| Formula | Symmetry | System | Method | Remark | Highest zone-center phonon [cm⁻¹] |
|---|---|---|---|---|---|
| AlBeGaTe$_4$ | I$\bar{4}$, no. 82 | - | PET-MAD-S 1.6+D3(BJ) (machine-learned potential) | without LO-TO splitting | 449 |
| O$_6$PbRuSc$_2$ | R3, no. 146 | -1% (0001) biaxial strain | PBEsol | without LO-TO splitting | 626 |
| Cl$_2$Pb | P2$_1$/m, no. 11 | +1% (100) biaxial strain | PBEsol | without LO-TO splitting | 189 |
| BaCa$_2$Mg | P4/mmm, no. 123 | - | HSE06 | without LO-TO splitting | 173 |
| Ge$_4$MoTaTi$_6$ | C2/m, no. 12 | - | PBEsol | without LO-TO splitting | 321 |
| InKO$_2$ | P6$_3$/mmc, no. 194 | +2% biaxial strain in (11$\bar{2}$0), no Poisson relaxation | r²SCAN | without LO-TO splitting | 497 |
| ordered Hg$_{0.25}$Zn$_{0.75}$S$_{0.75}$Te$_{0.25}$ | R3m, no. 160 | -0.8% [1$\bar{1}$00] uniaxial strain | Stillinger-Weber (force field) | without LO-TO splitting | 454 |
| VNb5 | Cmmm | at 7.5 GPa | MACE-MPA-0 (machine-learned potential) | without LO-TO splitting | 238 |
| YCu3Al2 | Cmmm | - | PBEsol | without LO-TO splitting | 433 |
| AlLaSn | I4/mmm | - | PBEsol | without LO-TO splitting | 252 |
| GaNbO4 | Cmcm | - | r²SCAN | without LO-TO splitting | 916 |
| In$_3$NP$_2$ | I$\bar{4}$m2, no. 119 | - | r²SCAN | without LO-TO splitting | 426 |
| ScNb2B4 | Immm | - | HSE06 | without LO-TO splitting | 746 |
| PtAg2Cu4 | I4/mmm | - | EAM (force field) | doubtful: it relaxed to a cell whose proportions differ from the given one's by over 8%; without LO-TO splitting | 245 |
| Cu$_2$Mg$_3$Sn | P4/mmm, no. 123 | - | PET-OMAD-S (machine-learned potential) | without LO-TO splitting | 266 |
| ordered Si$_{0.1}$Ge$_{0.9}$ | I$\bar{4}$m2, no. 119 | -0.8% [110] uniaxial strain | PBEsol | without LO-TO splitting | 390 |
| Al2B3N5 | Imm2 | -2% biaxial strain in the (001) plane | r²SCAN | without LO-TO splitting | 1084 |
| BeCaS$_4$Zn$_2$ | P3m1, no. 156 | - | PET-OMat-S (machine-learned potential) | without LO-TO splitting | 575 |
| Ir$_2$NiPt | Pmmm, no. 47 | - | PBEsol | without LO-TO splitting | 223 |
| O$_6$Ra$_2$SeZn | Fm$\bar{3}$m, no. 225 | - | HISS+SOC | without LO-TO splitting | 692 |
| ordered Ga$_{0.25}$Al$_{0.75}$As | P3m1, no. 156 | using the InAl$_3$As$_4$ cell parameters | PET-OMAD-S (machine-learned potential) | without LO-TO splitting | 346 |
| NaCd2GaSe3S | Cm | - | PBEsol | without LO-TO splitting | 333 |
| Mo$_3$Ta | Fm$\bar{3}$m, no. 225 | - | rev-vdW-DF2 | without LO-TO splitting | 231 |
| GaLaZn | P4/nmm, no. 129 | - | HISS | without LO-TO splitting | 185 |